Formula, System, Functional, Remark, Thermochemical threshold Eth(0 K) [eV]
gas-phase ion-pair formation e⁻ + TaF5(NMe3) → TaF4(NMe3)⁺ + F⁻ + e⁻, -, PBE0-D3(BJ)//ωB97X-D3(BJ), not checked against measurements, 8.95
gas-phase dissociative ionization e⁻ + C4F10 → n-C3F7⁺ + CF3 + 2 e⁻, parent molecule: decafluorobutane, PBE0-D3(BJ)//ωB97X-D3(BJ), -, 12.76
dissociative attachment process e + RuO₂Cl₂ → O⁻ + RuOCl₂ in the gas phase, -, r2SCAN-D4//ωB97X-D3(BJ), not checked against measurements; a ground state's spin is unsure, 2.75
dissociative attachment process e + LaO(OH) → O⁻ + La(OH) in the gas phase, -, r2SCAN-D4//ωB97X-D3(BJ), not checked against measurements, 5.79
gas-phase electron-impact dissociative ionization e + ReO₂Cl → ReO₂⁺ + Cl + 2e, -, r2SCAN-D4//ωB97X-D3(BJ), not checked against measurements; a ground state's spin is unsure, 13.98
the gas-phase dissociative electron attachment e⁻ + Sn(iPr)(NMe2) → Sn(iPr)⁻ + NMe2, -, PBE0-D3(BJ)//ωB97X-D3(BJ), not checked against measurements, 1.54
gas-phase electron-impact dissociative ionization e + InHF₂ → InHF⁺ + F + 2e, -, r2SCAN-D4//ωB97X-D3(BJ), not checked against measurements, 12.49
gas-phase dissociative ionization e⁻ + In(OMe)3 → In(OMe)2 + OCH3⁺ (rearranged) + 2 e⁻, -, ωB97M-V//ωB97X-D3(BJ), not checked against measurements, 9.97
gas-phase electron-impact dissociative ionization e + LaCl₂I → LaClI⁺ + Cl + 2e, -, r2SCAN-D4//ωB97X-D3(BJ), not checked against measurements, 11.20
gas-phase dissociative electron attachment e⁻ + Si(NMe2)(OH) → Si(NMe2) + OH⁻, -, ωB97M-V//ωB97X-D3(BJ), not checked against measurements, 3.50
dissociative attachment process e + MoSF₄ → F⁻ + MoSF₃ in the gas phase, -, ωB97M-V//ωB97X-D3(BJ), not checked against measurements, 0.96
gas-phase dissociative electron attachment e⁻ + SnCl(OEt) → SnCl⁻ + OEt, -, B2GP-PLYP-D3(BJ)//ωB97X-D3(BJ), not checked against measurements; a structure keeps a stray imaginary mode, 2.22
gas-phase electron-impact dissociative ionization AsH₂(SH) + e⁻ → SH⁺ + AsH₂ + 2e⁻, -, PBE0-D3(BJ)//ωB97X-D3(BJ), not checked against measurements, 12.93
gas-phase ion-pair formation e⁻ + TaMeCl2 → TaMeCl⁺ + Cl⁻ + e⁻, -, CCSD(T)//ωB97X-D3(BJ), not checked against measurements; a ground state's spin is unsure, 8.63
electron-attachment-induced OH loss from gas-phase Co(OH)₂ giving Co(OH)⁻, -, PBE0-D3(BJ)//ωB97X-D3(BJ), not checked against measurements, 3.07
dissociative electron attachment to gas-phase SiCl(OH) forming OH⁻ and SiCl, -, r2SCAN-D4//ωB97X-D3(BJ), not checked against measurements, 3.54